First-principles data

Calculations on vacancy-mediated beryllium diffusion in cubic nickel monoaluminide (Pm-3m) (occupying the Al lattice site, associated with a missing Al atom) with optB86b-vdW on r2SCAN geometries (remark: not checked against measurements; in the lowest pair an atom of Ni has filled the Al vacancy and left its own site empty) yield a vacancy–solute binding energy, positive for attraction of 0.01 eV.

With r2SCAN, we obtain for Os migration by the vacancy mechanism in NbAl3 (I4/mmm) (on Al's site, paired with a vacancy of Al) (remark: not checked against measurements) a vacancy–solute binding energy, positive for attraction of 0.26 eV.

With RPBE on r2SCAN geometries, we obtain for vacancy-mediated bismuth diffusion in hexagonal titanium silicon carbide (P63/mmc) (occupying the Si lattice site, associated with a missing Si atom) (remark: not checked against measurements) a vacancy–solute binding energy, positive for attraction of 0.11 eV.

Calculations on Rh migration by the vacancy mechanism in CoSi2 (Fm-3m) (on Co's site, paired with a vacancy of Co) with RPBE on r2SCAN geometries (remark: not checked against measurements) yield a vacancy–solute binding energy, positive for attraction of 0.00 eV.

With RPBE on r2SCAN geometries, we obtain for vacancy-mediated yttrium diffusion in hexagonal niobium nitride (P-6m2) (occupying the Nb lattice site, associated with a missing Nb atom) (remark: not checked against measurements) a vacancy–solute binding energy, positive for attraction of 0.73 eV.

With optB86b-vdW on r2SCAN geometries, we obtain for vacancy-mediated manganese diffusion in trigonal diniobium nitride (P-31m) (occupying the Nb lattice site, associated with a missing Nb atom) (remark: not checked against measurements) a vacancy–solute binding energy, positive for attraction of 0.28 eV.

Calculations on Ir migration by the vacancy mechanism in TaC (Fm-3m) (on C's site, paired with a vacancy of C) with optB86b-vdW on r2SCAN geometries (remark: not checked against measurements) yield a vacancy–solute binding energy, positive for attraction of 0.14 eV.

Calculations on vacancy-mediated nickel diffusion in orthorhombic iridium monosilicide (Pnma) (Ir-site species + V_Ir pair, cell setting with b < a < c) with r2SCAN (remark: not checked against measurements) yield a vacancy–solute binding energy, positive for attraction of 0.03 eV.

With RPBE on r2SCAN geometries, we obtain for vacancy-mediated silver diffusion in cubic trimolybdenum silicide (Pm-3n) (occupying the Mo lattice site, associated with a missing Mo atom) (remark: not checked against measurements) a vacancy–solute binding energy, positive for attraction of 1.46 eV.

Calculations on vacancy-mediated cadmium diffusion in hexagonal tungsten carbide (P-6m2) (occupying the C lattice site, associated with a missing C atom) with RPBE on r2SCAN geometries (remark: not checked against measurements; the host rearranges differently round the pair and the lone vacancy) yield a vacancy–solute binding energy, positive for attraction of 0.62 eV.

With r2SCAN, we obtain for vacancy-mediated palladium diffusion in orthorhombic titanium disilicide (Cmcm) (on the Si site, paired with a V_Si, axes a < c < b) (remark: not checked against measurements) a vacancy–solute binding energy, positive for attraction of -0.24 eV.

With optB86b-vdW on r2SCAN geometries, we obtain for vacancy-mediated nickel diffusion in cubic ScAl (Pm-3m) (occupying the Sc lattice site, associated with a missing Sc atom) (remark: not checked against measurements; the whole cell distorts, so it may depend on the cell's size; may not be converged with the cell's size) a vacancy–solute binding energy, positive for attraction of 0.09 eV.

Calculations on W migration by the vacancy mechanism in NiSi2 (Fm-3m) (on Ni's site, paired with a vacancy of Ni) with optB86b-vdW on r2SCAN geometries (remark: not checked against measurements) yield a vacancy–solute binding energy, positive for attraction of 0.18 eV.

With RPBE on r2SCAN geometries, we obtain for vacancy-mediated zirconium diffusion in cubic rhodium aluminide (Pm-3m) (occupying the Rh lattice site, associated with a missing Rh atom) (remark: not checked against measurements; may not be converged with the cell's size) a vacancy–solute binding energy, positive for attraction of 0.28 eV.

Calculations on vacancy-mediated indium diffusion in hexagonal molybdenum phosphide (P-6m2) (occupying the P lattice site, associated with a missing P atom) with optB86b-vdW on r2SCAN geometries (remark: not checked against measurements) yield a vacancy–solute binding energy, positive for attraction of 0.07 eV.